Computed values

Task: estimate the HSE06 hybrid DFT result for wz-Zn0.67Mg0.33O with a cation-site Be concentration of 4.17% (unstressed, disorder represented by a single Zn30Mg16Be2O48 quasirandom cell) (remark: the same calculation in r2SCAN+rVV10 missed its lab check).
Answer: optical dielectric constant normal to the c-axis 3.31 and electronic contribution-only relative permittivity ε∞,33, 3 ∥ c 3.37

Q: What does r2SCAN meta-GGA give for wurtzite ZnO co-doped with Na (25% of cation sites) and In (25% of cation sites) (unstressed, disorder represented by a single Zn24Na12In12O48 quasirandom cell) (remark: the same calculation in r2SCAN+rVV10 missed its lab check)?
A: The optical dielectric constant normal to the c-axis is 4.33 and the electronic contribution-only relative permittivity ε∞,33, 3 ∥ c is 4.40.